Computed values

silicon, osmium at an interstitial site, charge +1, spin 1/2, about D2d symmetry, nucleus: Si with 4 Si at 2.35 to 2.36 Å, 4.53 Å from the atom with the most spin, mean of 4 alike by r2SCAN on HSE06 geometries (remark: sensitive to the k-mesh; the isotropic part lacks core polarization) => ²⁹Si Fermi contact term -24.4 MHz, anisotropic HF interaction constant b for ²⁹Si (defined by A∥ = a + 2b) -2.12 MHz